Gallium impurity atoms dissolved in Re (P6_3/mmc, no. 194) was studied in optB86b-vdW on r2SCAN geometries (remark: the same calculation in r2SCAN missed its lab check on differences between solutes), where its equilibrium activation energy of diffusion by vacancies, from its most stable site equals 4.82 eV.
interstitial oxygen near the interface between amorphous HfO2 and the underlying amorphous InGaZnO4 (0.7 Å into the amorphous InGaZnO4 from interface 2, bonded to 1 Hf + 1 In + 1 O at charge +1, bonded to 2 Hf + 1 In at charge -2) was studied in DFT-HSE06 (remark: one site in one model; the defect moves or rebonds away from this site; this method missed its lab check), where its effective correlation energy U (charge -1) equals -0.77 eV.
The Mo-N pair (Mo on Ru's site and interstitial N) in Ru (P63/mmc) (96-site supercell, 2.02 Å apart, sharing 4 host neighbours, N beside 5 Ru) was studied in DFT-r2SCAN (remark: not checked against measurements), where its binding energy (positive if they attract) equals 0.423 eV.
Al(C2H5)3* on Al/Rh-terminated RhAl(110) precovered with 4.0 C2H5/nm² (1.01 nm² cell) was studied in optB88-vdW//rev-vdW-DF2 (remark: the same calculation in rev-vdW-DF2 missed its lab check on clean surfaces; it may split as it lands), where its adsorption energy (negative if bound) equals -1.16 eV and its change in adsorption energy from the clean surface (positive if weaker) equals 0.56 eV.
Within r2SCAN ΔSCF on r2SCAN+rVV10 geometries, a C atom (bonded to 3 H and F) of intact adsorbed CH3F on bare (0001) surface of α-Al2O3 (coverage 0.73 per nm²) (remark: its lab check passed, but had no case like this; less sure, as electrons probably drifted into a level that the hole pulls down) is found to have a core-level C 1s binding energy (from the vacuum level of the adsorbate-free surface, calibrated to one measured line) of 293.33 eV.
Within RPBE on rescaled r2SCAN geometries, an excess oxygen atom in a-W2N (in one cell, at the highest saddle of the easiest endless path, with nearby atoms W 1.92, W 1.94, W 2.19, W 2.23 Å away, without zero-point energy) (remark: not checked against measurements; a cell of the glass isn't fully settled; the settled glass's own saddles weren't calculated, which makes the barrier unsure; for H in metallic glasses such barriers are mostly above the measured ones; a learned potential made the glass) is found to have an activation energy of permeation (per atom, from triplet O2 gas) of 0.30 eV.
The band of the rock of CH3 bonded to Si (mixed with the antisymmetric Si-C stretch of CH3 bonded to Si; the 3rd highest in wavenumber of 3 such; 2 modes per cell) at the reacting site before the step O-SiMe3* + Si2Cl6 → O-Si(SiCl3)Cl2* + SiMe3Cl (earlier: SiMe3(NMe2) binds at O-H and loses NMe2 as HNMe2; SiCl3 = trichlorosilyl) on alpha-cristobalite SiO2 (101) surface carrying 4.9 × 10¹⁴ single silanols/cm² (1.6 nm² cell) was studied in rev-vdW-DF2 (remark: such values missed their lab check in r2SCAN+rVV10; less sure, as it couples to atoms that were held), where its harmonic wavenumber (intensity-weighted mean) equals 659 cm-1.
In on Ga's site at the P core of the 90° Shockley partial in GaP (F-43m) (Burgers vector 1/6⟨112⟩, line along ⟨110⟩, glide plane (111), core structure: glide set, with the double-period reconstruction, one defect per 15.4 Å of line) was studied in DFT-r2SCAN (remark: this method missed its lab check in Si; the core shifts or is rebuilt, so it depends on the defects' spacing; includes the potential of a charged line, which depends on the cell), where its binding energy to the dislocation (positive if they attract, Fermi level at mid-gap, charge -2 at the core and 0 in the bulk) equals 0.72 eV.
Within DD-r2SCAN, the hafnium-carbon pair (Hf_Al–C_N) in wurtzite AlN (in its lowest form at each charge) (remark: not checked against measurements) is found to have a relaxation volume (charge +1, Fermi level at the valence band top) of 10.9 Å³, a relaxation volume (charge +1, Fermi level at the conduction band bottom) of 17.9 Å³, a slope of the formation energy with tensile biaxial strain in the (001) plane (charge +1, Fermi level at the valence band top) of -245 meV/% and a slope of the formation energy with tensile strain under uniaxial stress along [100] (charge +1, Fermi level at the valence band top) of -87 meV/%.
An isolated 1.75 nm thick (100) slab of CoSi (P2_13, no. 198) (32 atomic layers, both faces Co/Si-terminated and cut 0.87 Å above the next Co/Si layer, with 5.2 O atoms/nm² adsorbed in an ordered layer on the top face, 300 K, current along the more conductive in-plane <100> axis, by projection on atomic spheres) was studied in DFT-r2SCAN (remark: magnetic here, unlike the bulk, perhaps spuriously), where its share of the ballistic conductance (layer 12 from the top, Co) equals 5.7 %, its share of the ballistic conductance (layer 13 from the top, Co) equals 3.0 %, its share of the ballistic conductance (layer 14 from the top, Si) equals 0.2 %, its share of the ballistic conductance (layer 15 from the top, Si) equals 0.2 %, its share of the ballistic conductance (layer 16 from the top, Co) equals 3.8 % and its share of the ballistic conductance (layer 17 from the top, Co) equals 3.4 %.
Sn(CH3)3Cl + HCl → Sn(CH3)2Cl2 + CH4 (gas-phase protonolysis) was studied in PW6B95-D3(BJ)//ωB97X-D3(BJ) (remark: the same calculation in ωB97M-V missed its lab check on activation energies), where its activation enthalpy at 298 K (from separated reactants, singlet path) equals 77.3 kJ/mol.
The cadmium-calcium pair (Cd_Ga–Ca_Ga) in wurtzite GaN (P6_3mc, no. 186) (charge -1, spin 1/2, about Cs symmetry, nucleus: Cd with 4 N at 2.15 to 2.18 Å, part of the defect, 2.18 Å from the atom with the most spin) was studied in DFT-HSE06 (remark: the isotropic part lacks core polarization), where its principal ¹¹¹Cd hyperfine value (smallest in size) equals 156 MHz, its principal ¹¹¹Cd hyperfine value (middle in size) equals 196 MHz and its principal ¹¹¹Cd hyperfine value (largest in size) equals 196 MHz.
Within r2SCAN ΔSCF on HSE06 geometries, an O atom (bonded to 3 Hf at 2.04 to 2.11 Å; 2.5 Å from the defect's centre; 3.8 Å into the amorphous HfO2 from the interface) at an O vacancy (charge +1; spin moment 1 μB; 3.2 Å into the amorphous HfO2 from the interface) in a stack of HfO2 on (001)-oriented Si (remark: atoms' shifts narrowly missed their lab check; one small model of the interface; the mean of any spin-split line) is found to have a core-level O 1s binding-energy shift (relative to the mean line inside the amorphous HfO2 without the defect) of 0.75 eV.
Within DFT-HSE06, the oxygen-sulfur pair (O_i–S_O) in monoclinic HfO2 (P2_1/c, no. 14) (in its lowest form at each charge) (remark: not checked against measurements) is found to have a lowest principal value of the elastic dipole (positive if it expands the crystal) (charge -2, Fermi level at the valence band top) of 2.1 eV, a middle principal value of the elastic dipole (positive if it expands the crystal) (charge -2, Fermi level at the valence band top) of 14.3 eV and a highest principal value of the elastic dipole (positive if it expands the crystal) (charge -2, Fermi level at the valence band top) of 23.8 eV.
CCCC(CF2)O* → CCCC(CF)O* + F* on Al/Cu-terminated η2-CuAl(001) (axes b < c < a) was studied in rev-vdW-DF2 (remark: the saddle has no imaginary mode on a rigid slab; the saddle is mainly another motion than the bond's breaking), where its C-F distance in the transition state (breaking bond) equals 1.42 Å, its net Bader charge on the adsorbate in the transition state equals -2.74 e and its zero-point correction to the forward barrier equals -0.01 eV.
Within RPBE, a 2-atom Bi cluster on bare RuO2(110) (lowest form found, unreacted with the surface) (remark: the same calculation in r2SCAN+rVV10 missed its lab check; the slab's magnetism may be an artefact) is found to have a binding energy per atom against isolated adatoms (positive if bound) of 0.55 eV, an energy to detach one atom as an isolated adatom of 1.10 eV and a binding energy per atom against free atoms (positive if bound) of 2.25 eV.
Within r2SCAN ΔSCF, an In atom (neighbours O at 2.10, 2.10, 2.31, 2.32 and 2.48 Å; H at 1.85 Å; nearest metal In at 3.25 Å; 1.85 Å from the defect) at an O vacancy holding one H (charge +1; as H on metal; the missing O was bonded to 4 In; nearest metals In at 2.3 Å, In at 2.4 Å, In at 2.5 Å, In at 2.5 Å and In at 3.0 Å) in amorphous In2O3 (remark: not checked against measurements; a learned potential made the glass; without the cell's charged background, about 0.2 eV higher per unit of positive charge) is found to have a core-level In 3d binding-energy shift (relative to its element's mean in the defect-free film) of 0.08 eV.
A C atom (in a molecule with no bond to the surface; bonded to H and 2 C; one of 4 alike) of intact adsorbed benzotriazole on (0001)-oriented β-Si3N4 with surface concentrations of 6.0 × 10¹⁴ NH2/cm² and 6.0 × 10¹⁴ NH/cm² (coverage 0.67 per nm²) was studied in r2SCAN ΔSCF on r2SCAN+rVV10 geometries (remark: its lab check passed, but had no case like this), where its core-level C 1s binding energy (from the vacuum level of the adsorbate-free surface, calibrated to one measured line) equals 289.09 eV.
the surface reaction NiCl2(a) → NiCl(a) + Cl(a) on the Si termination of NiSi2(111) in the presence of 15.6 preadsorbed Si atoms per nm² (1.15 nm² cell) was studied in harmonic transition-state theory on optB88-vdW//rev-vdW-DF2 (remark: the same calculation in rev-vdW-DF2 missed its lab check on clean surfaces' barriers), where its log10 of the reaction probability per collision from the gas (300 °C) equals 0.0.
Within LAK on r2SCAN geometries, an O atom (bonded to 3 In; 3.72 Å from the defect) at interstitial H (charge +1; as a hydroxyl; nearest metals In at 2.8 Å, In at 2.9 Å, In at 2.9 Å, In at 3.0 Å and In at 3.0 Å) in a-InGaZnO (In:Ga:Zn = 10:1:1) (remark: such values missed their lab check; a learned potential made the glass; includes a lasting rearrangement of the glass) is found to have a quadrupole coupling C_Q of ¹⁷O of 4.50 MHz.
Within rev-vdW-DF2, the reaction Ni(CH2CHCH2)(Cp)* → Ni(Cp)* + CH2CHCH2* on Ni/Si-terminated NiSi(111) precovered with 1.9 (Cp) per nm² (1.54 nm² cell) (remark: DFT didn't follow the whole path) is found to have a Ni-C distance in the transition state (breaking bond) of 2.13 Å, a magnitude of the transition state's imaginary frequency (rigid slab) of 33 cm-1, a net Bader charge on the adsorbate in the transition state of -1.04 e and a zero-point correction to the forward barrier of -0.06 eV.
perovskite BaTiO3 with 4 K for Ba and 4 Ta for Ti in 8 formula units (one quasi-random cell, stress-free) was studied in r2SCAN+rVV10 (remark: not checked against measurements), where its energy relative to 0.5 perovskite BaTiO3 + 0.5 perovskite KTaO3 equals 69.2 meV per formula unit.
the gas-phase protolysis Ti(NH2)CpCl2 + NH3 → Ti(NH2)2CpCl + HCl was studied in PW6B95-D3(BJ)//ωB97X-D3(BJ) (remark: the same calculation in ωB97M-V missed its lab check on activation energies), where its transition-state enthalpy at 298 K (relative to the separated reactants, singlet path, step 2 of 2) equals 67.4 kJ/mol.
Within rev-vdW-DF2, the band of the skeletal bend at N bonded to Al, two C and Hf (mixed with the Hf-N stretch of N bonded to Al, two C and Hf; Al-N stretch of N bonded to Al, two C and Hf; the lower in wavenumber of 2 such; one mode per cell) at the reacting site after the step Hf(NMe2)4 → Hf(NMe2)3* + NMe2* on clean (111) surface of aluminum (1.1 nm² cell) (remark: not checked against measurements; the product may have lower forms) is found to have an infrared intensity (per cell, field normal to the surface) of 1.5 km/mol.